[r2SCAN meta-GGA] Cu (copper) [Fm3̄m, no. 225], ordered alloy with Si substituting for 1 of 16 Cu atoms, Cu₁₅Si, no net charge, symmetry Im-3m, stretched along [110], other stresses zero: σ_true (tension, ε = 1%) = 1.41 GPa, σ_true (tension, ε = 2.5%) = 3.07 GPa, σ_true (tension, ε = 5%) = 4.71 GPa, σ_true (tension, ε = 6.2%) = 5.03 GPa, σ_true (tension, ε = 6.9%) = 5.05 GPa, σ_true (tension, ε = 7.5%) = 5.03 GPa
[RPBE] Ru (ruthenium metal) [P6₃/mmc, no. 194], ordered alloy with Ga substituting for 1 of 16 Ru atoms, electrically neutral P6̄m2 cell of Ru₁₅Ga, tensile test along [0001], fully relaxed apart from the imposed strain: σ_true (tension, ε = 1%) = 4.23 GPa, σ_true (tension, ε = 2.5%) = 10.1 GPa, σ_true (tension, ε = 5%) = 18.5 GPa, σ_true (tension, ε = 7.5%) = 24.8 GPa, σ_true (tension, ε = 10%) = 28.1 GPa, σ_true (tension, ε = 12.5%) = 28.5 GPa